Formula; Space group; System; Functional; Remark; Result; lab value
Al8 Hf3 N12; P31m; -; r2SCAN; -; "modulus of rigidity 96 GPa; Young's modulus of elasticity 245 GPa"; -
Ga6 Ni1 Sr1; P4/mmm; -; r2SCAN; -; "ρ 6.42 g cm⁻³; energy above the convex hull of competing phases 16 meV per atom; cohesive energy of the solid 3.35 eV atom⁻¹; DOS at E_F 0.26 per eV per atom"; -
Pt1 Rh3 Sb1 Te3 Y4(10-11) surface; R3m; -; r2SCAN+rVV10; may be polar; γ_surf 1.3 J/m^2; -
Ca3 Nb4 O12 Ta2; Pmc21; -; Boltzmann equation in the hybrid HSE06; "without scattering by electrons; metallic, and in good metals electrons carry most of the heat; the lattice part leaves out scattering by electrons, so may be too high"; "ratio of the largest to the smallest principal lattice thermal conductivity at room temperature calculated with the HSE06 hybrid functional 2.2; κ_L along the lowest-κ_L direction (HSE06, 300 K) 1.16 W m⁻¹ K⁻¹; average lattice thermal conductivity at room temperature from the Boltzmann transport equation (HSE06) 2.03 W m⁻¹ K⁻¹"; -
Cu1 H1 Nb2 S2 Se2; Pmma; -; r2SCAN with independent particles and HSE06's gap, where absorption reaches 1 per μm; by direct transitions alone, 0.85 eV above the indirect gap; photon energy at which the absorption coefficient reaches 1 μm⁻¹ 1.61 eV; -
LiBe3Al2; P63/mmc; -; PBEsol; -; magnetic moment 0.0 μB/atom; -
wurtzite LiF; -; -; HSEsol; -; "computed minimum direct band gap 9.97 eV; ρ 2.22 g cm⁻³; energy above the convex hull of competing phases 23 meV per atom"; "LiF (Fm-3m): band gap 13.6 eV (direct); LiF (phase not stated): density 2.64 g/cm³ (single crystal, 4 K)"
La2AlI3; P-3m1; (0001) surface; PBEsol; -; work function φ 3.8 eV; -